PBE0-D3(BJ)//ωB97X-D3(BJ) run on gas-phase ion-pair formation e⁻ + Pt(MeCp)Me → Pt(MeCp)⁺ + CH3⁻ + e⁻ (remark: not checked against measurements; a ground state's spin is unsure) finished: thermochemical onset at 0 K = 9.68 eV
PBE0-D3(BJ)//ωB97X-D3(BJ) run on gas-phase dissociative electron attachment e⁻ + SiH(NMe2) → Si(NMe2)⁻ + H (remark: not checked against measurements; a ground state's spin is unsure) finished: thermochemical onset at 0 K = 2.81 eV
ωB97M-V//ωB97X-D3(BJ) run on polar dissociation of an isolated CoCl₂(OH) molecule to CoCl₂⁺ and OH⁻ by electron impact (remark: not checked against measurements) finished: thermochemical onset at 0 K = 10.84 eV
B2GP-PLYP-D3(BJ)//ωB97X-D3(BJ) run on the gas-phase dissociative ionization e⁻ + GaMe2(OAc) → GaMe(OAc)⁺ + CH3 + 2 e⁻ (remark: not checked against measurements) finished: thermochemical onset at 0 K = 9.60 eV
PBE0-D3(BJ)//ωB97X-D3(BJ) run on gas-phase dissociative ionization e⁻ + ZnCl2(SMe2) → ZnCl2 + Me2S⁺ + 2 e⁻ (remark: not checked against measurements) finished: thermochemical onset at 0 K = 9.25 eV
r2SCAN-D4//ωB97X-D3(BJ) run on reaction Ge(GeH₃)Cl₃(g) + e⁻ → Ge(GeH₃)Cl₂(g) + Cl⁻(g) (remark: not checked against measurements) finished: thermochemical onset at 0 K = 0.21 eV
r2SCAN-D4//ωB97X-D3(BJ) run on the gas-phase dissociative electron attachment e⁻ + SiMe3(O2CH) → SiMe2(O2CH) + CH3⁻ (remark: not checked against measurements) finished: thermochemical onset at 0 K = 3.78 eV
ωB97M-V//ωB97X-D3(BJ) run on gas-phase dissociative electron attachment e⁻ + Ru(EtCp)(CO)2 → Ru(CO)2 + EtCp⁻ (remark: not checked against measurements) finished: thermochemical onset at 0 K = 2.51 eV
CCSD(T)//ωB97X-D3(BJ) run on the gas-phase dissociative electron attachment e⁻ + ReOF3 → ReF3 + O⁻ (remark: not checked against measurements) finished: thermochemical onset at 0 K = 4.81 eV
CCSD(T)//ωB97X-D3(BJ) run on the gas-phase dissociative ionization e⁻ + ZnCl2(C2H4) → ZnCl(C2H4) + Cl⁺ + 2 e⁻ (remark: not checked against measurements) finished: thermochemical onset at 0 K = 17.20 eV
B2GP-PLYP-D3(BJ)//ωB97X-D3(BJ) run on gas-phase dissociative electron attachment e⁻ + ZnCl(OPh) → Zn(OPh) + Cl⁻ (remark: not checked against measurements) finished: thermochemical onset at 0 K = 0.86 eV
B2GP-PLYP-D3(BJ)//ωB97X-D3(BJ) run on dissociative ionization of gaseous In(PH₃) to In + PH₃⁺ + 2 e⁻ by electron impact (remark: not checked against measurements) finished: thermochemical onset at 0 K = 9.82 eV
PBE0-D3(BJ)//ωB97X-D3(BJ) run on gas-phase ion-pair formation e⁻ + Ge(NHMe)(NEtMe) → Ge(NEtMe)⁻ + NHMe⁺ (rearranged) + e⁻ (remark: not checked against measurements; a ground state's spin is unsure) finished: thermochemical onset at 0 K = 8.87 eV
r2SCAN-D4//ωB97X-D3(BJ) run on gas-phase dissociative ionization e⁻ + Ru(acac)(cod) → Ru(acac)⁺ + cod + 2 e⁻, acac: acetylacetonato, cod: 1,5-cyclooctadiene (remark: not checked against measurements) finished: thermochemical onset at 0 K = 10.58 eV
CCSD(T)//ωB97X-D3(BJ) run on gas-phase dissociative electron attachment e⁻ + HfCl3(NHMe) → HfCl3 + NHMe⁻ (remark: not checked against measurements) finished: thermochemical onset at 0 K = 4.00 eV
PBE0-D3(BJ)//ωB97X-D3(BJ) run on gas-phase ion-pair formation e⁻ + SiHEt2 → SiHEt⁻ + C2H5⁺ + e⁻ (remark: not checked against measurements) finished: thermochemical onset at 0 K = 9.93 eV